{"formula": "four-coordinate F adjacent to Ti in HfO2 (Δμ(O) = −4.5 eV)", "xc": "VASP (PBEsol, Makov-Payne)", "remark": "Fermi level 2 eV below the conduction edge", "defect formation energy [eV]": -1.52}